DFT results

crystal, system, method, remark, Ta self-force constant along the softest principal axis [eV/Å²], on-site IFC of Ta (intermediate axis) [eV/Å²], largest eigenvalue of the on-site force-constant matrix of Ta [eV/Å²]
4H-CSi, "Ta substituting for C (Ta_C), 4H, C k site, +3 charge state, off-center Ta, resembling a vacancy–interstitial pair", HSE, "from a small supercell, whose images affect the defect strongly", 27.6, 40.7, 41.2